Computed values

According to RPBE//rev-vdW-DF2, Si2H6* dissociation into SiH3SiH2* and H* on Si-terminated TaSi2(10-12) with 9.2 preadsorbed Cl atoms per nm² (1.53 nm² cell) (remark: the surface itself rearranges; the layer rearranges into a higher form than its reference, and a lower one may exist; the layer has a lower arrangement that the search missed; counts from the reactant's rearranged layer; the top may be too high, as its layer is in a higher form than the reactant's; may include a further rebuilding of the surface; the layer is metastable; no saddle was found on the path) has a maximum of the proposed path's energy profile (separately adsorbed products set to zero) of 1.02 eV.
According to optB88-vdW//rev-vdW-DF2, O3* dissociation to O2* + O* on O/Rh(211) with an initial coverage of 7.5 O atoms/nm² (1.07 nm² cell) (remark: the same calculation in rev-vdW-DF2 missed its lab check on clean surfaces' barriers; an adsorbed state may be short-lived; the layer rearranges into a higher form than its reference, and a lower one may exist; no saddle, as the path falls straight to the products) has a maximum of the proposed path's energy profile (separately adsorbed products set to zero) of 1.89 eV.